Calculated properties

rhombohedral WB2 (tungsten boride) in R-3m, #166; revTPSS; D(E) averaged from about 0.2 eV below to about 0.2 eV above EF 0.296 states/eV per atom
monoclinic MoO2I2 in C2/c, #15, at 4 GPa; HSE06; D(E) averaged from about 0.2 eV below to about 0.2 eV above EF 0.067 states/eV per atom
tetragonal intermetallic Mo3W2Ru in P4/mmm, #123, using the Ta3W2Ru cell parameters; r2SCAN; D(E) averaged from about 0.2 eV below to about 0.2 eV above EF 0.968 states/eV per atom; intraband plasma frequency ωp (isotropic average) 4.920 eV; ħω_p,ab 5.174 eV; c-axis unscreened plasma energy 4.366 eV; mean ρ0 × λ over crystal directions 8.524 10⁻¹⁶ Ω m²; ab-plane ρ × λ 7.462 10⁻¹⁶ Ω m²
Ta2Cr3Mn in R-3m; r2SCAN; D(E) averaged from about 0.2 eV below to about 0.2 eV above EF 1.229 states/eV per atom
hexagonal YZnAs (yttrium zinc arsenide) in P-6m2, #187; WC; D(E) averaged from about 0.2 eV below to about 0.2 eV above EF 0.189 states/eV per atom; average vF 4.595 10⁵ m/s
cubic intermetallic W3V in Fm-3m, #225; HISS; D(E) averaged from about 0.2 eV below to about 0.2 eV above EF 0.302 states/eV per atom; average vF 8.521 10⁵ m/s
rhombohedral V2GaC (vanadium gallium carbide) in R3m, #160, using the Ta2GaC cell parameters; PBEsol; D(E) averaged from about 0.2 eV below to about 0.2 eV above EF 0.698 states/eV per atom; average vF 2.512 10⁵ m/s; intraband plasma frequency ωp (isotropic average) 3.306 eV; ħω_p,ab 3.762 eV; c-axis unscreened plasma energy 2.116 eV; mean ρ0 × λ over crystal directions 14.89 10⁻¹⁶ Ω m²
Sc2MgSi2 in P4/mbm, on the lattice of Sc2AlSi2; PBEsol (remark: doubtful); D(E) averaged from about 0.2 eV below to about 0.2 eV above EF 0.385 states/eV per atom
InSn in P4/mmm; optPBE-vdW; D(E) averaged from about 0.2 eV below to about 0.2 eV above EF 0.544 states/eV per atom; average vF 10.46 10⁵ m/s
Z phase (CrTaN); r2SCAN; D(E) averaged from about 0.2 eV below to about 0.2 eV above EF 0.346 states/eV per atom
L12 Al3Ti, uniaxial strain ∥ [110]: +1%; vdW-DF3-opt1; D(E) averaged from about 0.2 eV below to about 0.2 eV above EF 0.591 states/eV per atom; average vF 5.156 10⁵ m/s; strain energy per atom 0.873 meV atom⁻¹; tension-positive uniaxial stress 1.766 GPa
LiO8 in Cm, at 1.5 GPa; HSE06 (remark: doubtful: it relaxed to a cell whose proportions differ from the given one's by over 8%); D(E) averaged from about 0.2 eV below to about 0.2 eV above EF 0.158 states/eV per atom
tetragonal intermetallic ScY3Ag2 in P4/mmm, #123; HSE06; D(E) averaged from about 0.2 eV below to about 0.2 eV above EF 0.778 states/eV per atom
hexagonal Mg3IrGa3Ge2 (magnesium iridium gallium germanide) in P-62m, #189; r2SCAN (remark: doubtful); D(E) averaged from about 0.2 eV below to about 0.2 eV above EF 0.364 states/eV per atom
tetragonal intermetallic NbZr2Zn3 in P4/mmm, #123; r²SCAN+rVV10; D(E) averaged from about 0.2 eV below to about 0.2 eV above EF 0.557 states/eV per atom
EuGe2-type BaSi2; vdW-DF-C09; D(E) averaged from about 0.2 eV below to about 0.2 eV above EF 0.325 states/eV per atom; average vF 5.831 10⁵ m/s